We ran r2SCAN+U on Ce$_{3}$UO$_{8}$ [R$\bar{3}$m] and found that its enthalpy of formation is -3.77 eV atom⁻¹.